Simulation summary

- Li2FeGeO4 (Pmn21): r2SCAN+U calculated density 3.93 g/cm^3, energy relative to the most stable decomposition products -21 meV per atom